hybrid DFT (HSE06) predicts that AuCu2VSe4 in #111 has a formation energy from the elements of -0.52 eV per atom.